DD-r2SCANH run on white P (P-1, triclinic), under 1.5 GPa finished: calculated band-gap energy = 3.62 eV [experiment: P (fibrous red phosphorus, P-1) at ambient pressure: band gap = 1.9 eV]
LDA run on Ga₇As₄Sb₃ (R3m, rhombohedral), lattice parameters set to Al₇As₄Sb₃ values finished: calculated band-gap energy = 0.00 eV